DFT results

sX-LDA gives the (101) surface of platinum selenide PtSe [#84] (slab thickness = 9.6 Å) a calculated energy band gap of 0.8 eV.

hybrid DFT (HSE06) gives the (100) surface of LaScRhSi2 [I-4m2] (4.2 Å film) a calculated energy band gap of 0.0 eV.

hybrid DFT (HSE06) gives BiSbO4 [I41/a] a calculated energy band gap of 3.8 eV.

HISS+SOC gives a Ba₂MgB₂S₆(100) slab [#12] (slab thickness = 14.9 Å) a calculated energy band gap of 3.0 eV.

DFT (LDA) predicts that the (100) surface of Ti3Al [Pmmn] (9.2 Å film) has a calculated energy band gap of 0.0 eV. When bulk Ti3Al (P63/mmc) is measured, the band gap is 0 eV (metallic, no gap).

hybrid DFT (HSE06) gives a Zn₅S₂Te₃(100) slab [#119] (slab thickness = 6.2 Å) (remark: doubtful: the cells may differ in a second way, such as a distortion that only some of them made, so their differences needn't come from the stated change) a calculated energy band gap of 2.3 eV.

DFT (r2SCAN) gives the (100) surface of francium sodium phosphide FrNa₂P [#59] (slab thickness = 5.0 Å) a calculated energy band gap of 0.4 eV.

GW (G₀W₀@PBEsol) gives K₂PbSeTe [#11] a calculated energy band gap of 1.8 eV.

mBEEF predicts that the palladium telluride Pd₄Te [#43] has a calculated energy band gap of 0.0 eV.

DFT (r2SCAN) gives the (110) surface of Ti-Au-Zn compound TiAuZn₂ [#225] (slab thickness = 6.6 Å) a calculated energy band gap of 0.0 eV.

hybrid DFT (HSE06) predicts that an InGa₄As₂Sb₃(100) slab [#119] (slab thickness = 6.4 Å) has a calculated energy band gap of 0.3 eV.

DFT (r2SCAN) gives the (010) surface of indium aluminum telluride InAlTe₃ [#14] (slab thickness = 16.2 Å) (remark: doubtful: the cells may differ in a second way, such as a distortion that only some of them made, so their differences needn't come from the stated change) a calculated energy band gap of 1.2 eV.

HISS predicts that Ta3Nb3In2 [I4mm] has a calculated energy band gap of 0.0 eV.

hybrid DFT (HSE06) gives the (0001) surface of Mg3Au2Ag2 [R-3m] (20.1 Å film) a calculated energy band gap of 0.0 eV.

DFT (r2SCAN) predicts that the lithium niobium oxide LiNbO₂ [#160] has a calculated energy band gap of 1.9 eV.

HSE12s predicts that a slab model of the (110) surface of Ni-Fe compound NiFe (~10 Å thick ({110} of the parent cubic lattice)) has a calculated energy band gap of 0.0 eV.